Simulation summary

Compound & Space group & Theory & Result \\
\hline
BSCl & Pnma, orthorhombic & r²SCAN+rVV10 & in-plane effective electron mass m*e,∥ 0.28 m0; electron density-of-states effective mass 1.5 m0; 300 K effective density of conduction-band states NC 4.5e+19 per cm³; energy difference between the first and second conduction bands 0.00 eV; hole effective mass mh* 1.1 m0; hole eff. mass (in-plane) 0.77 m0 \\
Sn₂MoF₈ & P1̄, triclinic & r²SCAN+U+rVV10 & in-plane effective electron mass m*e,∥ 7.9 m0; electron density-of-states effective mass 4.2 m0; 300 K effective density of conduction-band states NC 2.2e+20 per cm³; energy of the next same-spin conduction band above the lowest conduction band 1.92 eV; energy separation to the opposite-spin conduction band minimum 1.05 eV; hole effective mass mh* 3.9 m0 \\
BeHCl & Cmc2₁, orthorhombic & r²SCAN+rVV10 & in-plane effective electron mass m*e,∥ 0.62 m0; electron density-of-states effective mass 1.3 m0; 300 K effective density of conduction-band states NC 3.7e+19 per cm³; energy difference between the first and second conduction bands 0.95 eV; hole effective mass mh* 1.9 m0; hole eff. mass (in-plane) 1.9 m0 \\
NaNiCl₄ & P1̄, triclinic & r²SCAN+U+rVV10 & in-plane effective electron mass m*e,∥ 2.6 m0; electron density-of-states effective mass 4.8 m0; 300 K effective density of conduction-band states NC 2.6e+20 per cm³; energy of the next same-spin conduction band above the lowest conduction band 1.76 eV; hole effective mass mh* 2.6 m0; hole eff. mass (in-plane) 3.8 m0 \\